Calculated properties

Compound & System & Theory & Remark & Result \\
\hline
Mo(110)-(2×1)-O (θ = 1/2, 3-fold hollow sites) & C atom (in C5HF6O2; bonded to O and 2 C; one of 2 alike) of reacted hexafluoroacetylacetone (enol) (split into C5HF6O2 (on Mo) and H (on O)), coverage 0.89 per nm² & r2SCAN ΔSCF on r2SCAN+rVV10 geometries & its lab check passed, but had no case like this; other products may be lower & core-level C 1s binding energy (from the Fermi level, calibrated to one measured line) 284.72 eV \\
the aqueous equilibrium [YCl(H2O)7]²⁺ + Cl⁻ ⇌ [YCl2(H2O)6]⁺ + H2O & - & r2SCAN-D4/SMD//B3LYP-D4 with no outer waters & the same calculation in ωB97M-V/SMD missed its lab check; the method's mean absolute error on like measurements is 8.8 log units & log10 of the binding constant at 25 °C 5.6 \\
Ti(NMe2)4 adsorbed on Ru(0001), with a quarter layer of O in hcp hollows (2×2) & coverage 0.99 per nm², intact & rev-vdW-DF2 & not checked against measurements & adsorption energy (negative if bound) -1.96 eV \\
hcp Ru(0001) / Ta-terminated NaCl-structure TaN(111) / hcp Ru(0001) heterostructure, the TaN being 3 atomic planes thick & listed from the bottom up, matched at 4:3:4 surface cells, strained by up to 0.3%, each crystal's close-packed rows turned from the last one's by 30° then 30° & PBEsol + Landauer transport & the same calculation in r2SCAN missed its lab check on sharp joins of pure metals; an idealized interface & specific resistance 0.889 fΩ m²; mean electron reflection probability 59.6 %; Landauer conductance per area 0.6702 ×10¹⁵ S/m² \\
surface formed by adsorbing 14.2 Cl per nm² on clean NiSi(010) (Miller indices in the Pnma cell whose shortest axis is b) & reaction 1/2 Cl2(g) → Cl(surface), 1.13 nm² cell & RPBE//r2SCAN+rVV10 & not checked against measurements; a rebuilt layer, which a real surface needn't reach; the starting surface has a lower form & mean reaction energy (from zero up to this coverage) -1.33 eV; mean reaction energy (from 10.6 per nm² up to this coverage) -1.09 eV \\
low-density amorphous InGaZnO₄ (4.75 g/cm³) & O atom (bonded to 1 In and 2 Ga at 1.87 to 2.29 Å), defect-free, quenched sample 7 & HSE06 on r2SCAN geometries & such values missed their lab check; a learned potential made the glass & quadrupole coupling C_Q of ¹⁷O 5.53 MHz \\
amorphous phase of In-Ga-Zn-O with 3:2:1 cation stoichiometry & In atom (neighbours O at 2.10, 2.11, 2.13, 2.19, 2.25 and 2.29 Å; nearest metal Ga at 3.07 Å; 4.93 Å from the defect) at an O vacancy (charge +1; the missing O was bonded to 1 In, 1 Ga and 1 Zn; nearest metals Ga at 1.9 Å, Zn at 2.5 Å, In at 2.6 Å, In at 3.1 Å and Ga at 3.4 Å) & r2SCAN & not checked against measurements; a learned potential made the glass; it may ionize in a larger cell; this method's Ga and In couplings were 30 to 70% too small in two measured radicals; the isotropic part lacks core polarization; this form is never the stable one in HSE06 & isotropic ¹¹⁵In hyperfine coupling 75.8 MHz; principal ¹¹⁵In hyperfine value (smallest in size) 74.0 MHz; principal ¹¹⁵In hyperfine value (middle in size) 74.3 MHz; principal ¹¹⁵In hyperfine value (largest in size) 78.9 MHz \\
model SiOCH: methylated a-SiO₂, 2.8 Si-CH₃ nm⁻², 1.4 OH nm⁻² & H2 adsorbed on a full inhibitor layer of octylphosphonic acid (bound by OctPO3H2 + OH* → PC8H18O3* + H2O; 0.7 per nm²), 1.45 nm² cell & r2SCAN+rVV10 & one patch of a glass that a learned potential made; the slab may have a lower form & shortest distance from the molecule's H to the surface's O 2.61 Å; net Bader charge of the adsorbed molecule 0.00 e \\
Ti_1 on Al(111) & - & r2SCAN+rVV10 & - & distance to the nearest Al atom (at the easiest hop's saddle) 2.59 Å; height above the clean surface's outermost atom (at the easiest hop's saddle) 1.99 Å; magnitude of its Hirshfeld spin moment (at the easiest hop's saddle) 2.04 μB \\
intermediate of the gas-phase protolysis Si(CH3)3(N(CH3)2) + HI → SiI(CH3)3 + HN(CH3)2 & singlet, whose only reacting bonds are the old Si-N and the new H-N & PBE0-D3(BJ)//ωB97X-D3(BJ) & not checked against measurements & enthalpy at 298 K relative to the separated reactants -79.8 kJ/mol \\
the gas-phase reaction Al(CH3)Cl2 → AlCl2 + CH3 & - & ωB97M(2)//PBE0-D3(BJ) & not checked against measurements & reaction enthalpy at 298 K 353.5 kJ/mol \\
third intermediate in the aqueous cleavage of the Nb-O bond of NbO(OH)2-ONbO(OH)2 (a cluster model of Nb2O5) by H2O2 (keeping its O-O bond) & 3 further explicit waters, etchant at 1 mol/L, a path on which the metal first binds the new group; at this point: with the bond whole and a new group other than water on the metal & B3LYP-D4/C-PCM & - & Nb-O distance (bond to the leaving group) 2.586 Å \\
the gas-phase ion-pair formation e⁻ + ClF2 → ClF⁺ + F⁻ + e⁻ & - & r2SCAN-D4//ωB97X-D3(BJ) & not checked against measurements & thermochemical threshold energy at 0 K 10.40 eV \\
amorphous InGaO_x (In/Ga = 1/2) & O atom (neighbours Ga at 1.87 Å (which has 3 O), In at 2.17 Å (6 O), In at 2.21 Å (6 O); 2.49 Å from the defect) at an O vacancy (charge +1; the missing O was bonded to 1 In and 2 Ga; nearest metals Ga at 1.8 Å, Ga at 2.0 Å, In at 2.3 Å, In at 3.3 Å and Ga at 3.5 Å) & LAK on r2SCAN geometries & a learned potential made the glass; it may ionize in a larger cell; this form is never the stable one in HSE06 & net s spin on the atom (in its PAW sphere) 0.010 electrons; net p spin on the atom (in its PAW sphere) 0.074 electrons \\
bare Rh(111) & C atom (in C4H9S; bonded to 2 H and 2 C; one of 2 alike) of reacted BuSH (split into C4H9S (on Rh) and H (on Rh)), coverage 1.01 per nm² & PBEsol ΔSCF on r2SCAN+rVV10 geometries & its lab check passed, but had no case like this; other products may be lower & core-level C 1s binding energy (from the Fermi level, calibrated to one measured line) 284.33 eV \\
Si-site N in free-standing MoSi₂N₄ single layer & - & r2SCAN+rVV10 & not checked against measurements & formation energy when neutral (from N2 gas and diamond-structure Si) 9.46 eV \\